Calculated properties

crystal & space group & case & theory & isotropic ¹³C hyperfine coupling constant [MHz] & anisotropic ¹³C HFC A_aniso (A∥ = A_iso + 2A_aniso) [MHz] & site spin magnetisation (Voronoi-cell integration) [electrons] & PAW-sphere s spin population of the atom [electrons] & integrated p spin density inside the atomic PAW sphere [electrons] \\
\hline
4H-SiC & P6_3mc, no. 186 & defect pair of a scandium dopant on a silicon site and a vanadium dopant on a silicon site, 4H polytype, charge +1, spin 1/2, on the quasi-cubic site of Si and the quasi-cubic site of Si, about C1 symmetry, nucleus: C with 4 Si at 1.88 to 1.90 Å, 2.81 Å from the atom with the most spin, the lower in isotropic coupling's size of 2 such & HSE & 14.8 & 7.50 & 0.067 & 0.003 & 0.040 \\